Calculated properties

PBE run on monoclinic intermetallic Fe₂PtPdNi₈ (space group Pm), -4.5% uniaxial strain along [001], other dimensions held finished: mean distance to the nearest neighbour = 2.395 Å, shortest distance from Pt to its first shell of neighbours = 2.486 Å, longest distance from Pt to its first shell of neighbours = 2.657 Å